Simulation summary

FePt5 (P-62m), (10-10) surface, 16.5 Å film by PBEsol -> density of electronic states g(E) within roughly 0.2 eV on either side of the Fermi level 1.237 states/eV per atom, spin polarisation near the Fermi level 1.20 %, max. atomic spin moment m_s 3.262 μ_B
In3LaY2 (110) (No. 123), 10.6 Å film by r2SCAN -> calculated E_g 0.00 eV
CaGa2NiRu (No. 119) by HSE06 -> calculated E_g 0.00 eV
SrAu5Zn (I-4m2), (100) surface, 7.1 Å film by r2SCAN+SOC -> work function 4.50 eV
Ag3Pt3Te8 (No. 166), substitutional P on the Te site (next to 1 Ag and 3 Pt), 1 in 16 by HSE06 -> density of electronic states g(E) within roughly 0.4 eV on either side of the Fermi level 0.365 states/eV per atom
Nb6PdTa5 (001) (No. 71), 13.7 Å film by HSE06 -> work function 4.63 eV
Pt5Cu3 (R-3m), neutral Pt vacancy (site 2 of 3), 32-atom cell by r2SCAN -> mean outward relaxation of the nearest neighbours around the defect -0.046 angstrom, maximum host-atom displacement 0.058 angstrom
LaPdRhSi2 (No. 119), neutral vacant Pd site, 25-atom cell by r2SCAN -> density of electronic states g(E) within roughly 0.4 eV on either side of the Fermi level 0.673 states/eV per atom
Pd8SbZn2 (110) (No. 12), 7.7 Å film by optPBE-vdW (remark: doubtful: it includes the strain energy of another functional's geometry) -> specific surface energy 1.47 J/m2
YTaO4 (I41/amd) by r2SCAN -> calculated E_g 5.03 eV; vs measured: YTaO4 (phase not stated): optical gap 5.0 eV (luminescence excitation spectrum)
cubic antiperovskite Ca3GeO (No. 221), substitutional Si on the O site, 1 in 8 by r2SCAN+D3(BJ) (remark: doubtful: the moment doesn't fit the electron count, so bands are partly filled on this k-mesh) -> total magnetic moment per cell 1.229 μ_B, max. atomic spin moment m_s 0.310 μ_B
Cs4O4Ru (010) (No. 12), 13.2 Å film by HSE06 -> specific surface energy 0.37 J/m2
Br6GeRbSb (No. 149) by HSE06 -> calculated E_g 3.41 eV
AlGeSc (No. 139) by BEEF-vdW -> density of electronic states g(E) within roughly 0.4 eV on either side of the Fermi level 0.405 states/eV per atom
CrMo2N4Nb (No. 156) by HSE12 -> density of electronic states g(E) within roughly 0.4 eV on either side of the Fermi level 0.343 states/eV per atom
BO3SbSr3 (No. 194), substitutional Sn on the Sb site, 1 in 6 by PET-OMat-S (machine-learned potential) -> energy of substitution 1.90 eV